Calculated properties

InHfZr2N4 [P2/m] was studied in PBEsol, where its formation enthalpy equals -1.24 eV/atom.
Within r2SCAN, W₄Ru₅Al [P4/mmm] is found to have a DOS near EF (about ±0.2 eV) of 0.815 states/eV per atom.
Within PBEsol, Ca2NbN3 [C2/c] (remark: doubtful) is found to have a hole conductivity effective mass (directional harmonic mean) of 1.976 mₑ.
Within WC, inverse Heusler Mn2CoGe [F-43m] (-2.25% biaxial strain in the (001) plane, other dimensions held) is found to have a DOS near EF (about ±0.2 eV) of 0.794 states/eV per atom, a Fermi-surface average of vF of 1.262 10⁵ m/s, a degree of spin polarisation around EF of 97.80 % and a maximum local spin moment of 2.449 Bohr magnetons.